Within PBE0-D3(BJ) on r2SCAN+rVV10 geometries, the reaction Si-O + HF → Si-F + H-O of one molecule with one Si-O bond in Si32C16O48H32 model of organosilicate glass (SiCOH) in which one bridge in four is CH2 (at one 1.62 Å bond picked as typical, with the attacked Si bonded to 4 O, and the leaving O to 2 Si at an angle of 144° to the bond) (remark: the glass is a bond-switching model) is found to have a theoretical zone-centre energy gap of the cell prior to the molecule's arrival of 7.01 eV, a theoretical Γ-point band gap of the supercell in the pre-reaction complex of 7.05 eV, a theoretical Γ-point band gap of the cell at the transition state of 6.93 eV and a theoretical zone-centre energy gap of the cell at the product geometry of 7.03 eV.
the gas-phase dissociation CH3OO → OCH3 + O (parent molecule: methylperoxyl radical) was studied in ωB97M-V//ωB97X-D3(BJ) (remark: not checked against measurements), where its BDE(0 K) equals 2.63 eV.
Within DFT-PBEsol, Zr-doped wurtzite AlN with Zr on 6.25% of cation sites and charge-compensating vacancies on 2.08% of cation sites ((0001) film at +3% biaxial strain, one quasi-random Al44Zr3N48 cell) (remark: not checked against measurements) is found to have a piezoelectrically stiffened longitudinal sound velocity along the c axis of 9.11 km/s.
Within RPBE//r2SCAN+rVV10, the reaction Hf* + F* + C2H6(g) → Hf(C2H5)* + HF(g) at a top Hf atom (originally bonded to already come out onto the surface, 6.3 Å from its site, and has 6 F) on fluorinated monoclinic HfO2(-111), with 18.3 F per nm² (in a rebuilt form of the surface, 1.31 nm² cell) (remark: not checked against measurements; the surface has many rebuilt forms, and lower ones may exist; the surface is metastable, as it has a lower form) is found to have a ΔE_uptake of the ligand of 2.50 eV.